{"formula": "bare GaN(10-10) surface", "case": "surface N atom (bonded to 3 Ga, and to Pt of the adsorbate; level with the adsorbate-free surface's top heavy atom) beside intact adsorbed Pt(MeCp)Me3, coverage 1.01 per nm²", "xc": "PBEsol ΔSCF on r2SCAN+rVV10 geometries", "remark": "its lab check passed, but had no case like this; partly dissociated, with a bond stretched by over 18%; at best metastable, as a reacted form is lower", "binding energy Eb of the nitrogen 1s level with respect to the vacuum level of the surface without adsorbates (calibrated to one measured line) [eV]": 401.79, "N 1s core-level shift with respect to the substrate line [eV]": -0.29}
{"formula": "clean α-Al2O3(0001) surface", "case": "N atom (bonded to 2 C and Ta) of intact adsorbed Ta(NtBu)(NEt2)3, coverage 0.73 per nm²", "xc": "HSE06 ΔSCF on r2SCAN+rVV10 geometries", "remark": "its lab check passed, but had no case like this; partly dissociated, with a bond stretched by over 18%", "binding energy Eb of the nitrogen 1s level with respect to the vacuum level of the surface without adsorbates (calibrated to one measured line) [eV]": 403.27}
{"formula": "NH/TiN(111) (1 ML, bulk-continuation N sites)", "case": "surface N atom (bonded to 3 Ti, and to B of the adsorbate; 0.1 Å above the adsorbate-free surface's top heavy atom) beside the adsorbed product of the step N-H* + BCl3 → N-BCl2* + HCl, coverage 1.08 per nm²", "xc": "PBEsol ΔSCF on r2SCAN+rVV10 geometries", "remark": "its lab check passed, but had no case like this; an idealized termination; the product may have lower forms", "N 1s core-level binding energy relative to EF (calibrated against one experimental peak) [eV]": 396.93, "N 1s core-level shift with respect to the substrate line [eV]": -0.51}
{"formula": "adsorbate-free Mo(110)", "case": "N atom (bonded to 2 C and Mo, and to Mo of the surface; one of 3 alike) of intact adsorbed Mo(NMe2)4, coverage 0.89 per nm²", "xc": "RPBE ΔSCF on r2SCAN+rVV10 geometries", "remark": "its lab check passed, but had no case like this; partly dissociated, with a bond stretched by over 18%", "N 1s core-level binding energy relative to EF (calibrated against one experimental peak) [eV]": 398.50}
{"formula": "α-cristobalite SiO2(101) with OSiMe3 and OH coverages of 2.4 and 2.4 nm⁻²", "case": "N atom (in a molecule with no bond to the surface; bonded to 2 C and Si; one of 3 alike) of intact adsorbed SiH(NMe2)3, coverage 0.61 per nm²", "xc": "HSE06 ΔSCF on r2SCAN+rVV10 geometries", "remark": "its lab check passed, but had no case like this; one of several forms of this termination", "binding energy Eb of the nitrogen 1s level with respect to the vacuum level of the surface without adsorbates (calibrated to one measured line) [eV]": 403.48}
{"formula": "clean monoclinic HfO2(-111) surface", "case": "N atom (bonded to 2 C and Zr, and to Hf of the surface; N-C 1.46 to 1.48 Å, N-Zr 2.37 Å, N-surface Hf 2.37 Å) of intact adsorbed ZrCp(NMe2)3, coverage 0.76 per nm²", "xc": "HSE06 ΔSCF on r2SCAN+rVV10 geometries", "remark": "its lab check passed, but had no case like this", "binding energy Eb of the nitrogen 1s level with respect to the vacuum level of the surface without adsorbates (calibrated to one measured line) [eV]": 403.28}
{"formula": "hydroxylated anatase TiO2(001), with 4.7 terminal OH per nm²", "case": "N atom (bonded to H, N and C) of intact adsorbed benzotriazole, coverage 0.78 per nm²", "xc": "PBEsol ΔSCF on r2SCAN+rVV10 geometries", "remark": "its lab check passed, but had no case like this; the real surface's full reconstruction is left out", "binding energy Eb of the nitrogen 1s level with respect to the vacuum level of the surface without adsorbates (calibrated to one measured line) [eV]": 406.75}
{"formula": "bare GaAs(110)", "case": "N atom (in C6H18N3Ti; bonded to 2 C and Ti, and to Ga of the surface) of the adsorbed product of the step Ti(NMe2)4 → Ti(NMe2)3* + NMe2*, coverage 0.74 per nm²", "xc": "r2SCAN ΔSCF on r2SCAN+rVV10 geometries", "remark": "its lab check passed, but had no case like this; the product may have lower forms", "binding energy Eb of the nitrogen 1s level with respect to the vacuum level of the surface without adsorbates (calibrated to one measured line) [eV]": 403.78}
{"formula": "adsorbate-free Cu(111)", "case": "N atom (in C2H6N; bonded to 2 C, and to 2 Cu of the surface) of the adsorbed product of the step Ta(NMe2)5 → Ta(NMe2)4* + NMe2*, coverage 1.14 per nm²", "xc": "r2SCAN ΔSCF on r2SCAN+rVV10 geometries", "remark": "its lab check passed, but had no case like this; the product may have lower forms; the hole is probably overscreened in this small cell", "N 1s core-level binding energy relative to EF (calibrated against one experimental peak) [eV]": 397.85}
{"formula": "clean β-Si3N4(0001) slab", "case": "surface N atom (bonded to 2 Si, and to Si of the adsorbate; 0.2 Å below the adsorbate-free surface's top heavy atom; one of 2 alike) beside reacted Si2Cl6 (split into Cl4Si2 (on N and Si) and 2 × Cl (on Si)), coverage 0.67 per nm²", "xc": "HSE06 ΔSCF on r2SCAN+rVV10 geometries", "remark": "its lab check passed, but had no case like this; the surface is metastable, as it has a lower form; other products may be lower", "binding energy Eb of the nitrogen 1s level with respect to the vacuum level of the surface without adsorbates (calibrated to one measured line) [eV]": 403.68, "N 1s core-level shift with respect to the substrate line [eV]": 1.02}
{"formula": "clean diamond C(100)(2×1), symmetric-dimer reconstruction", "case": "N atom (in C8H23HfN4; bonded to 2 C and Hf; N-C 1.45 to 1.46 Å, N-Hf 2.07 Å; one of 2 alike) of reacted Hf(NMe2)4 (split into C8H23HfN4 (on C) and H (on C)), coverage 0.99 per nm²", "xc": "r2SCAN ΔSCF on r2SCAN+rVV10 geometries", "remark": "its lab check passed, but had no case like this; other products may be lower", "binding energy Eb of the nitrogen 1s level with respect to the vacuum level of the surface without adsorbates (calibrated to one measured line) [eV]": 402.71}
{"formula": "ZrO2(-111) (monoclinic, hydroxylated, bridging OH at 4.5 nm⁻²)", "case": "N atom (bonded to H and 2 C) of intact adsorbed imidazole, coverage 0.75 per nm²", "xc": "HSE06 ΔSCF on r2SCAN+rVV10 geometries", "remark": "its lab check passed, but had no case like this", "binding energy Eb of the nitrogen 1s level with respect to the vacuum level of the surface without adsorbates (calibrated to one measured line) [eV]": 406.62}
{"formula": "clean NiSi(010) (Pnma setting, b the shortest axis)", "case": "N atom (bonded to 2 C and Zr, and to Si of the surface; one of 2 alike) of intact adsorbed Zr(NEtMe)4, coverage 0.44 per nm²", "xc": "r2SCAN ΔSCF on r2SCAN+rVV10 geometries", "remark": "its lab check passed, but had no case like this; the thin slab distorts; the surface is metastable, as it has a lower form; partly dissociated, with a bond stretched by over 18%", "N 1s core-level binding energy relative to EF (calibrated against one experimental peak) [eV]": 398.89}
{"formula": "clean C54-TiSi2(001)", "case": "N atom (bonded to 2 C and Zr) of intact adsorbed Zr(NMe2)4, coverage 0.64 per nm²", "xc": "PBEsol ΔSCF on r2SCAN+rVV10 geometries", "remark": "its lab check passed, but had no case like this; the thin slab distorts; the surface is metastable, as it has a lower form; a bond of the surface opens; the hole is probably overscreened in this small cell; a charge-transfer final state, so the main line may lie higher", "N 1s core-level binding energy relative to EF (calibrated against one experimental peak) [eV]": 398.37}